Simulation summary

Ge on La's site in hexagonal La2O3 (P-3m1) (net spin 1 μB at charge -2 and 0 μB at charge -3) was studied in DD-r²SCAN (remark: one charge is never the lowest (negative U); it has rearranged away from the named sites; such barriers missed their lab check, and real ones can be far lower), where its classical e⁻ capture barrier (CCD curve crossing, q_initial = -2) equals 0.03 eV and its Marcus barrier for conduction-band electron capture by the -2 charge state equals 0.04 eV.
Within r²SCAN+rVV10, a C atom (in C4H10AlO; bonded to 3 H and Al) of the adsorbed product of the step O-H* + AlMe2(OiPr) → O-AlMe(OiPr)* + CH4 on non-crystalline Ta2O5 carrying 4.7 OH per nm² of surface (surface coverage 0.79 nm⁻²) (remark: one small patch, and a learned potential made the glass; the surface is metastable, as it has a lower form; the product may have lower forms) is found to have a minimum C–H bond length of 1.09 angstrom, a maximum bond distance r_max(C–H) of 1.10 angstrom, a bonded C–Al distance of 1.94 angstrom and a vertical offset Δz from the highest non-H atom of the pre-adsorption surface of 0.3 angstrom.
Within LDA on r²SCAN+rVV10 geometries, a capacitor at V = 0 (film: wurtzite Al0.67Sc0.33N (0001), both electrodes: TiN (111) with Ti termination) (8 cation planes thick, ordered alloy with zigzag chains of the rarer cation, rock-salt TiN strained to fit the film, abrupt single-domain model, polarized from bottom to top, with one N vacancy in the layer of cation plane 3 from the bottom, one per 55 Å², neutral cell) (remark: not checked against measurements; the electrode is strained by up to 5.6%) is found to have an uncorrected E_form per vacancy with μ set by N2 at 0 K of 4.87 eV.
Within r²SCAN+rVV10, the ligand transfer F* + BBr3 → Br* + BFBr2, which hands Br to a top Ga atom (originally bonded to 5 F) on fivefold site on the (01-12) surface of GaF3 (A = 2.01 nm² per surface cell) (remark: the saddle may be that of another motion) is found to have a change in zero-point energy from the adsorbed state to the transition state of 0.00 eV and a ΔZPE of the transition state relative to the separated reactants of 0.03 eV.
one H atom captured in an O vacancy in a-InAlZnO_x (In:Al:Zn = 3:1:2) was studied in HSE06 (remark: a learned potential made the glass; not checked against measurements; in r2SCAN it would probably ionise first at some sites), where its site-to-site variation (standard deviation) of the lowest single-step migration energy, H moving among metals at charge +1 equals 0.58 eV and its standard deviation over sites of the lowest single-hop barrier, charge +1, from H on metal to a hydroxyl equals 0.41 eV.
N diffusion along the coincidence interface of Cu(111) with Ta-terminated trigonal Ta2N(0001) (13:9 heterointerface supercell, azimuthal angle 13.9°, misfit strain of -1.2% and -1.2% accommodated in Ta2N) was studied in RPBE (remark: the same calculation in r2SCAN missed its lab check; an idealized interface; some host atoms leave their sites in the lowest form; may depend on the cell's width), where its migration activation energy Em of the N interstitial along [-101] equals 1.06 eV and its migration activation energy Em of the N interstitial along [1-21] equals 1.06 eV.
Within transition-state theory with Eckart tunneling on r²SCAN-D4//ωB97X-D3(BJ), the gas-phase abstraction Cu(P(CH3)3)(acac) + CH3 → Cu(P(CH2)(CH3)2)(acac) + CH4 (acac: acetylacetonate) (remark: not checked against measurements) is found to have a log₁₀ of the rate coefficient in cm³ molecule⁻¹ s⁻¹ at 100 °C in the high-pressure limit of -17.4, a log₁₀ of the rate coefficient in cm³ molecule⁻¹ s⁻¹ at 200 °C in the high-pressure limit of -16.7, a log₁₀ of the rate coefficient in cm³ molecule⁻¹ s⁻¹ at 300 °C in the high-pressure limit of -16.2 and a log₁₀ of the rate coefficient in cm³ molecule⁻¹ s⁻¹ at 400 °C in the high-pressure limit of -15.8.
the aqueous reaction HCl + Ga(OH)2(NHGaCl2(H2O))(H2O) → Ga(OH)2(NH2)(H2O) + GaCl3(H2O) (undissociated molecules at 1 mol/L in pure water, no explicit solvent) was studied in PBE0-D3(BJ)/SMD//B3LYP-D4 (remark: checked against only a few measurements), where its reaction Gibbs energy ΔrG at 25 °C equals -56.4 kJ mol⁻¹.
SiH2(NHtBu)2 adsorbed on bare Pd(111) (coverage 0.61 per nm², reacted: split into SiC8H20N2 (on Pd) and 2 × H (on Pd), 2 Si-H bonds opened) was studied in rev-vdW-DF2 (remark: the same calculation in r2SCAN+rVV10 missed its lab check), where its reaction energy for chemisorption from the gas, with reaction at the surface (negative = exothermic) equals -3.88 eV.
Within r²SCAN+rVV10//rev-vdW-DF2, the reaction Ni(iPr-amd)* + H* → Ni* + HiPr-amd* on Al-terminated NiAl(100) (HiPr-amd: N,N'-diisopropylacetamidine, iPr-amd: N,N'-diisopropylacetamidinate) (remark: the same calculation in rev-vdW-DF2 missed its lab check) is found to have a transition-state energy relative to the separately adsorbed reactants of 1.44 eV.
Within HISS, a vacant O site near the amorphous SiO2/monolayer MoS2 interface (interface 1, 5.1 Å into a-SiO2, site CN = 2 (Si), εF at VBM of ML-MoS2, μ set by the O2 molecule) (remark: one site in one model; not converged with the cell's size; not checked against measurements) is found to have a formation energy (q = +2) of 4.88 eV.
Within LAK on r²SCAN geometries, a Zn atom (bonded to 4 O; 3.36 Å from the defect) at an O vacancy holding two H (charge 0; as two H on metals; the missing O was bonded to 1 Ga and 3 Zn; nearest metals Ga at 1.7 Å, Zn at 2.2 Å, Zn at 2.4 Å, Zn at 2.5 Å and Zn at 3.3 Å) in non-crystalline Ga-Zn oxide of metal composition Ga:Zn = 1:2 (remark: such values missed their lab check; a learned potential made the glass; includes a lasting rearrangement of the glass) is found to have a ⁶⁷Zn C_Q of 25.7 MHz.
a missing C atom near the SiO2/4H-SiC(11-20) interface (at a depth of 2.3 Å in the 4H-SiC from interface 1, site bound to 4 Si) was studied in r2SCAN (remark: one site in one model; one charge is only metastable; involves a charge that breaks a bond of the interface's own; the same calculation in HSE06 missed its lab check), where its trap energy ET − EV for the -1/-2 transition, with EV of 4H-SiC equals 2.72 eV.
Within r²SCAN+rVV10, a shorted capacitor of polar (Pca21) Hf0.5Zr0.5O2 (001) between O-ended IrO2(100) electrodes (8 cation planes thick, ordered alloy, rutile IrO2 strained to fit the film, abrupt single-domain model, polarization counted from cubic fluorite, with 1/2 O added for each outermost cation at its top interface, polarized toward the top interface, reached by spontaneous reversal from the opposite polarity) (remark: the same calculation in HSE06 missed its lab check) is found to have an electron injection barrier at the electrode from which the polarization points away of 3.72 eV, an EC − EF at the interface that the polarisation points towards of 2.70 eV, a hole SBH at the interface on the tail side of the polarization vector of 0.88 eV and a p-type Schottky barrier with polarisation pointing towards the interface of 1.90 eV.
He trapped at a vacancy of Ti in TiSi (Pnma) was studied in r2SCAN (remark: not checked against measurements), where its log₁₀ cv for 50% He trapping at 100 °C (cv in vacancies per host atom) equals -38.3, its log₁₀ cv for 50% He trapping at 400 °C (cv in vacancies per host atom) equals -21.2 and its log₁₀ cv for 50% He trapping at 800 °C (cv in vacancies per host atom) equals -13.3.
Within r²SCAN+rVV10, SiH3(NMe2) adsorbed on hydroxylated tetragonal SrTiO3(001), SrO-ended, with 3.3 OH that bridge two Sr and 3.3 lattice OH per nm² (coverage 0.83 per nm², intact) (remark: the real surface's reconstruction is left out; the surface is metastable, as it has a lower form; a bond of the surface opens) is found to have a shortest bond length between an C atom of the adsorbate and an Sr atom of the surface of 2.99 angstrom, a shortest bond length between an N atom of the adsorbate and an Sr atom of the surface of 2.62 angstrom, a shortest bond length between an H atom of the adsorbate and an Sr atom of the surface of 2.40 angstrom, a shortest bond length between an Si atom of the adsorbate and an O atom of the surface of 1.82 angstrom, a largest change in Si–N bond distance upon adsorption of 0.198 angstrom and a largest change in Si–H bond distance upon adsorption of 0.122 angstrom.